GGA-PBEsol predicts that CuYSb2 (P4/nmm) has a bulk modulus B of 80 GPa.